* RbKSc2Sb2O (space group I4mm, tetragonal): WC mean density of states in a window of roughly ±0.2 eV centred on E_F 0.062 states/eV per atom
* Ag7Al (space group P-1): WC mean density of states in a window of roughly ±0.2 eV centred on E_F 0.279 states/eV per atom
* YCo2P2 (space group P4/nmm): PBEsol+SOC mean density of states in a window of roughly ±0.2 eV centred on E_F 0.548 states/eV per atom, maximum local spin moment 0.511 μB, maximum absolute local orbital moment 0.025 μB
* Co4NiPt4Cu (space group Cm, monoclinic), at 3 gigapascals: PBEsol mean density of states in a window of roughly ±0.2 eV centred on E_F 1.008 states/eV per atom, spin polarisation in the vicinity of the Fermi level -57.50 %, maximum local spin moment 1.901 μB
* MgMnSi (space group P4/nmm, tetragonal), uniaxial [001] strain of -1.2%: AM05+SOC mean density of states in a window of roughly ±0.2 eV centred on E_F 0.529 states/eV per atom, maximum local spin moment 1.764 μB, maximum absolute local orbital moment 0.026 μB
* Ni2Ag2In5Bi (space group P3m1, trigonal): PBEsol mean density of states in a window of roughly ±0.2 eV centred on E_F 0.470 states/eV per atom
* Ni3In2 (space group Fddd, orthorhombic): r2SCAN mean density of states in a window of roughly ±0.2 eV centred on E_F 0.628 states/eV per atom
* MnNi5Ga4 (space group P4/mmm), at 20 GPa: PBEsol mean density of states in a window of roughly ±0.2 eV centred on E_F 0.503 states/eV per atom, spin polarisation in the vicinity of the Fermi level -7.44 %, maximum local spin moment 3.064 μB